Computed values

| Crystal | Symmetry | Theory | Result |
|---|---|---|---|
| AlSnTi6 | P-6m2 | r²SCAN | real dielectric function ε1(633 nm) 2.4; Im(ε) at 633 nm 26 |
| In2MoO8Te | Cmmm | r²SCAN | volume 12.4 A^3/atom |